Simulation summary

crystal; case; theory; result
fourth transition state in the aqueous cleavage of the Si-N bond of Si(NHSiH3)F2-NHSiH3 (a cluster model of silicon nitride) by HF2⁻ with NH4⁺; "3 further explicit waters, etchant at 1 mol/L, its parts already together, associative path; at this point: Si-N breaks"; ωB97M-V/SMD//B3LYP-D4; "Wiberg bond order (WBO) of the silicon–nitrogen bond to the leaving group 0.08; IAO partial charge of the central Si 1.97 e; leaving N atom charge (IAO) -1.00 e"
second transition state in the aqueous cleavage of the Si-N bond of Si(OH)3-NHSiH3 (a silicon nitride cluster model) by F⁻; "4 further explicit waters, etchant at 1 mol/L, associative path; at this point: H transfer"; ωB97M-V/SMD//B3LYP-D4; "Wiberg bond order (WBO) of the silicon–nitrogen bond to the leaving group 0.50; IAO partial charge of the central Si 1.87 e; leaving N atom charge (IAO) -1.05 e"
TS3 (Si–N bond cleavage, Si nitride model cluster Si(OH)3-NHSiH3, aqueous HF2⁻ etchant); "1 further explicit water, etchant at 1 mol/L, associative path; at this point: Si-N breaks"; ωB97M-V/SMD//B3LYP-D4; "Wiberg bond order (WBO) of the silicon–nitrogen bond to the leaving group 0.22; IAO partial charge of the central Si 1.93 e; leaving N atom charge (IAO) -0.98 e"
the third intermediate in the aqueous cleavage of the Si-N bond of SiF2-NH in the ring SiF2NH(SiH2NH) (a cluster model of silicon nitride) by H3PO4; "3 further explicit waters, etchant at 1 mol/L, associative path; at this point: adduct"; ωB97M-V/SMD//B3LYP-D4; "Wiberg bond order (WBO) of the silicon–nitrogen bond to the leaving group 0.35; IAO partial charge of the central Si 1.96 e; leaving N atom charge (IAO) -0.97 e; new-bond Si–O Wiberg index 0.81"
second transition state in the aqueous cleavage of the Si-N bond of Si(CH3)(NH2)2-NHSiH3 (a cluster model of SiCN) by HF with HCl; "3 further explicit waters, etchant at 1 mol/L, its parts already together, associative path; at this point: 2 H transfers"; ωB97M-V/SMD//B3LYP-D4; "Wiberg bond order (WBO) of the silicon–nitrogen bond to the leaving group 0.72; IAO partial charge of the central Si 1.71 e; leaving N atom charge (IAO) -1.14 e"
second transition state in the aqueous cleavage of the Si-N bond of Si(NHSiH3)2(NH2)-NHSiH3 (a cluster model of silicon nitride) by F⁻ with NH4⁺; "3 further explicit waters, etchant at 1 mol/L, its parts already together, associative path; at this point: H transfer"; ωB97M-V/SMD//B3LYP-D4; "Wiberg bond order (WBO) of the silicon–nitrogen bond to the leaving group 0.68; IAO partial charge of the central Si 1.73 e; leaving N atom charge (IAO) -1.16 e"
the first intermediate in the aqueous cleavage of the Si-N bond of Si(NHSiH3)2(NH2)-NHSiH3 (a cluster model of silicon nitride) by H2F3⁻; "3 further explicit waters, etchant at 1 mol/L, associative path; at this point: adduct"; ωB97M-V/SMD//B3LYP-D4; "Wiberg bond order (WBO) of the silicon–nitrogen bond to the leaving group 0.72; IAO partial charge of the central Si 1.73 e; leaving N atom charge (IAO) -1.16 e; new-bond Si–F Wiberg index 0.43"
the third intermediate in the aqueous cleavage of the Si-N bond of Si(OH)F2-NHSiH3 (a cluster model of silicon nitride) by HF2⁻ with NH4⁺; "3 further explicit waters, etchant at 1 mol/L, its parts already together, associative path; at this point: adduct"; ωB97M-V/SMD//B3LYP-D4; "Wiberg bond order (WBO) of the silicon–nitrogen bond to the leaving group 0.44; IAO partial charge of the central Si 1.93 e; leaving N atom charge (IAO) -0.93 e"
the second intermediate in the aqueous cleavage of the Si-N bond of Si(CH3)(NH2)2-NHSiH3 (a cluster model of SiCN) by H3PO4 with H3O⁺; "3 further explicit waters, etchant at 1 mol/L, its parts already together, associative path; at this point: adduct"; ωB97M-V/SMD//B3LYP-D4; "Wiberg bond order (WBO) of the silicon–nitrogen bond to the leaving group 0.46; IAO partial charge of the central Si 1.68 e; leaving N atom charge (IAO) -0.94 e; new-bond Si–O Wiberg index 0.71"
the second transition state in the aqueous cleavage of the Si-N bond of SiF3-NHSi(NH2)3 (a cluster model of silicon nitride) by HF with H3O⁺; "3 further explicit waters, etchant at 1 mol/L, its parts already together, associative path; at this point: H transfer"; ωB97M-V/SMD//B3LYP-D4; "Wiberg bond order (WBO) of the silicon–nitrogen bond to the leaving group 0.60; IAO partial charge of the central Si 2.04 e; leaving N atom charge (IAO) -1.08 e"
second transition structure in the reaction where H3PO4 cleaves the Si–N bond of Si(OH)3–NHSiH3 (a molecular model of silicon nitride) in water; "no further explicit waters, etchant at 1 mol/L, associative path; at this point: Si-N breaks"; ωB97M-V/SMD//B3LYP-D4; "Wiberg bond order (WBO) of the silicon–nitrogen bond to the leaving group 0.10; IAO partial charge of the central Si 1.94 e; leaving N atom charge (IAO) -1.01 e"
the fifth transition state in the aqueous cleavage of the Si-N bond of Si(NH2)2F-NHSiH3 (a cluster model of silicon nitride) by HF2⁻ with NH4⁺; "3 further explicit waters, etchant at 1 mol/L, its parts already together, associative path; at this point: H transfer"; ωB97M-V/SMD//B3LYP-D4; Wiberg bond order (WBO) of the silicon–nitrogen bond to the leaving group 0.53
fourth transition state in the aqueous cleavage of the Si-N bond of Si(NHSiH3)F2-NHSiH3 (a cluster model of silicon nitride) by F⁻ with NH4⁺; "3 further explicit waters, etchant at 1 mol/L, its parts already together, associative path; at this point: Si-N breaks"; ωB97M-V/SMD//B3LYP-D4; "Wiberg bond order (WBO) of the silicon–nitrogen bond to the leaving group 0.09; IAO partial charge of the central Si 1.95 e; leaving N atom charge (IAO) -1.00 e"
TS3 (Si–N bond cleavage, Si nitride model cluster Si(NH2)2F-NHSiH3, aqueous HF2⁻ etchant); "6 further explicit waters, etchant at 1 mol/L, associative path; at this point: 2 H transfers"; ωB97M-V/SMD//B3LYP-D4; "Wiberg bond order (WBO) of the silicon–nitrogen bond to the leaving group 0.63; IAO partial charge of the central Si 1.81 e; leaving N atom charge (IAO) -1.16 e"
the third transition state in the aqueous cleavage of the Si-N bond of SiF3-N(SiH3)2 (a cluster model of silicon nitride) by HF; "6 further explicit waters, etchant at 1 mol/L, associative path; at this point: 2 H transfers"; ωB97M-V/SMD//B3LYP-D4; "Wiberg bond order (WBO) of the silicon–nitrogen bond to the leaving group 0.58; IAO partial charge of the central Si 1.93 e; leaving N atom charge (IAO) -1.29 e"
TS3 (Si–N bond cleavage, Si nitride model cluster Si(NHSiH3)2(NH2)-NHSiH3, aqueous H2PO4⁻ etchant); "3 further explicit waters, etchant at 1 mol/L, associative path; at this point: Si-N breaks"; ωB97M-V/SMD//B3LYP-D4; "Wiberg bond order (WBO) of the silicon–nitrogen bond to the leaving group 0.17; IAO partial charge of the central Si 1.77 e; leaving N atom charge (IAO) -0.99 e"